Simulation summary

formula  space group  system  method  remark  result
reaction H2* → 2 H* on Ru/Si-terminated CsCl-type RuSi(110) precovered with 6.2 P per nm²  -  lateral cell area: 0.97 nm²  rev-vdW-DF2  not checked against measurements  reaction energy (each species adsorbed separately) -0.04 eV
Cu  Fm-3m  free-standing 1.07 nm thick (100) film, 6 atomic layers, with 7.8 Cl atoms/nm² adsorbed in an ordered layer on the top face  r2SCAN meta-GGA  -  relaxed interlayer spacing (layers 1 and 2 from the top) 1.799 Å; relaxed interlayer spacing (layers 2 and 3 from the top) 1.803 Å; relaxed interlayer spacing (layers 3 and 4 from the top) 1.790 Å
the reaction SiHI* → SiI* + H* on Si/Ti-terminated C54-TiSi2(131) (axes a < b < c)  -  -  r2SCAN+rVV10//rev-vdW-DF2  not checked against measurements  reaction energy (each species adsorbed separately) 0.06 eV
trimolybdenum silicide (Mo3Si)  Pm-3n, no. 223  Co solute, chemical-potential range limited by precipitation of the pure elements or by vacancies forming spontaneously, without other compounds as competing phases  r2SCAN meta-GGA  this method missed its lab check; this route is in doubt  equilibrium activation energy of diffusion by Mo vacancies, from its most stable site (Mo-rich) 5.14 eV; equilibrium activation energy of diffusion by Mo vacancies, from its most stable site (Si-rich) 3.77 eV
amorphous InGaZnO_x (In/Ga/Zn molar ratio 1/2/1)  -  O atom (bonded to 1 In, 1 Ga and 1 Zn; 3.72 Å from the defect) at interstitial H (charge +1; as a hydroxyl; nearest metals Ga at 2.4 Å, Ga at 2.5 Å, Zn at 2.9 Å, In at 3.1 Å and Ga at 3.2 Å)  HSE06 on r2SCAN geometries  such values missed their lab check; a learned potential made the glass  quadrupole coupling C_Q of ¹⁷O 6.36 MHz
bare Si(100), with buckled dimers (p(2×2))  -  reaction Sn(NMe2)4 → Sn(NMe2)3* + NMe2* (dissociative adsorption), 1.18 nm² cell  HSE06-D3(BJ)//r2SCAN+rVV10  not checked against measurements  adsorption energy before reaction (negative if bound) -2.01 eV; reaction energy (from the separated reactants to the product) -5.36 eV; reaction energy (from the separated reactants to the product, at the best site found) -5.69 eV
gallium monoarsenide (GaAs)  -  interstitial iron atom (Fe_i), charge +2, spin 2, about C3v symmetry, nucleus: Ga with 4 As at 2.44 to 2.51 Å, 5.12 Å from the atom with the most spin  DD-PBE0 on HSE06 geometries  the isotropic part lacks core polarization  isotropic ⁶⁹Ga hyperfine coupling a -14.1 MHz; axial ⁶⁹Ga hyperfine coupling b (A∥ = a + 2b) -0.28 MHz
amorphous In-Zn oxide (In:Zn = 2:1)  -  In atom (bonded to 6 O at 2.08 to 2.41 Å), defect-free, quenched sample 4  r2SCAN with semicore states  such values missed their lab check, which had only other elements; a learned potential made the glass  quadrupole coupling C_Q of ¹¹⁵In 267 MHz
a-InGaO (In:Ga = 2:1)  -  O atom (bonded to 1 In and 2 Ga; 3.15 Å from the defect) at an O vacancy holding one H (charge -1; as H on metal; the missing O was bonded to 2 In and 2 Ga; nearest metals In at 1.9 Å, Ga at 1.9 Å, Ga at 2.1 Å, In at 2.6 Å and Ga at 3.5 Å)  LAK on r2SCAN geometries  such values missed their lab check; a learned potential made the glass; metals trap two of the electrons, and in HSE06 such forms are almost never as stable as charge +1  quadrupole coupling C_Q of ¹⁷O 3.36 MHz
MgF2 (110)  -  reaction Mg(CF3COO)* + F* → Mg vacancy + MgF(CF3COO)(g) at a top Mg atom (originally bonded to 5 F), A = 1.58 nm² per surface cell  r2SCAN+rVV10  not checked against measurements  desorption energy of the etch product 6.21 eV
4H-carborundum  -  platinum replacing silicon (PtSi), 4H polytype, charge -2, spin 1, on the hexagonal site of Si, about C3v symmetry, nucleus: C with 4 Si at 1.87 to 1.91 Å, 4.8 Å from the atom with the most spin, mean of 3 alike  r2SCAN on HSE06 geometries  the ground state is unsure; in a test radical the isotropic part was over 25% off the all-electron value  isotropic ¹³C hyperfine coupling a 2.66 MHz; axial ¹³C hyperfine coupling b (A∥ = a + 2b) 0.51 MHz
S diffusion along the coincidence interface of Cu(111) with N-terminated wurtzite AlN(000-1)  -  lattices matched 13:9 by surface cells, in-plane rotation 13.9°, AlN lattice strained to fit by -2.2% and -2.2%  r2SCAN meta-GGA  this method missed its lab check; an idealized interface; the cell's two interfaces act on each other across the thin layer  segregation energy from its most stable site in bulk Cu (negative if bound) -0.68 eV
alpha-Al2O3  R-3c  Hf on Al's site next to interstitial O, charge -1, atom: O with 3 Al at 1.87 to 2.01 Å, 1 Hf at 1.98 Å and 4 O at 2.14 to 2.42 Å, part of the defect  r2SCAN ΔSCF  such values missed their lab check  core-level O 1s binding-energy shift (relative to the perfect crystal) -1.86 eV; initial-state part of the O 1s shift (relative to the perfect crystal) -1.56 eV; final-state (screening) part of the O 1s shift (relative to the perfect crystal) -0.30 eV
gallium mononitride (GaN)  -  magnesium replacing gallium neighboring an interstitial fluorine atom (Mg_Ga–F_i), charge 0, Cs symmetry, local vibrational mode: the 5th highest of 6, in a phonon gap  r2SCAN meta-GGA  its lab check passed, but had no case like this  harmonic wavenumber 386 cm-1; harmonic wavenumber (²⁶Mg in place of ²⁴Mg at the defect's Mg) 381 cm-1
cobalt metal (Co)  Fm-3m, no. 225  pair of hydrogen and oxygen interstitials, 108 atoms in the defect-free supercell  r2SCAN meta-GGA  -  H-O distance (in the most stable configuration found) 2.52 Å
reactant complex of the gas-phase abstraction Ru(EtCp)2 + F → Ru(cyclo[C(CH2CH2)CHCHCHCH])(EtCp) + HF  -  doublet spin state  PW6B95-D3(BJ)//ωB97X-D3(BJ)  not checked against measurements  enthalpy at 298 K relative to the separated reactants -173.6 kJ/mol